{"formula": "PtI2", "sg": "I4/mmm", "xc": "r2SCAN", "net magnetization [μ_B/atom]": 0.0}
{"formula": "Al₈C₅S₂", "sg": "R-3m", "xc": "HSE06+D3", "calculated Eg (direct) [eV]": 2.86, "crystal density [g cm⁻³]": 2.89, "E_hull (compound itself excluded from the hull) [meV per atom]": 16}